First-principles data

crystal  space group  theory  cell volume per atom [Å³ per atom]
As2OS2  Cmc21  HSE06+D3(BJ)  19.0